DFT results

With DFT-PBE, we obtain for a (010)-oriented surface of ZrNiSi2 (Pmn21) (5.7 Å film) a work function φ of 3.44 eV.

With DFT-PBE, we obtain for the (100) surface of TaNiAl2 (I-4m2) (3.8 Å film) a work function φ of 4.01 eV.